Computed values

diamond cubic Si (Fd-3m), Cl on Si's site, charge +2, spin 1/2, about C2v symmetry, nucleus: Si with 4 Si at 2.35 to 2.36 Å, 5.68 Å from the atom with the most spin, mean of 2 alike by DFT-HSE06 (remark: the isotropic part lacks core polarization) -> isotropic ²⁹Si hyperfine coupling a -12.0 MHz, axial ²⁹Si hyperfine coupling b (A∥ = a + 2b) -0.60 MHz